The (10-10) surface of CdMn3Te4 [P-3m1] (11.0 Å film) was studied in GGA-PBE (remark: not the ground state), where its surface energy equals 0.3 J/m².